{"formula": "CsCl-type MgPd", "sg": "Pm-3m", "case": "r2SCAN structure", "xc": "LAK + Boltzmann transport with a constant relaxation time", "remark": "the same calculation in r2SCAN missed its lab check on Hall coefficients for a constant mean free path; the lattice has imaginary phonons at 295 K in one or more functionals", "ordinary weak-field Hall coefficient at 295 K (negative if electron-like) [×10⁻¹⁰ m³/C]": -0.060}